Simulation summary

PBE predicts that a Nb substitutional on vanadium in VNiSi (vanadium nickel silicide) (F4̄3m, no. 216) (1 in 8) (remark: doubtful) has a near-Fermi-level density of states (DOS, window half-width ≈ 0.4 eV) of 0.941 states/eV per atom and a DOS spin polarization near E_F of 69.29 %.
PBEsol gives Te substituting for Br in Na4PBr (R-3m) (1 in 4) a substitution energy E_sub of 1.02 eV.
PBE predicts that the (010) surface of IrPd2NiGe2 (P21/m) (7.5 Å film) has a work function Φ of 4.78 eV.
LDA gives a (112̄0)-oriented surface of Zn₃BeS₃Se (R3m, no. 160) (5.6 Å film) an EA of 3.92 eV.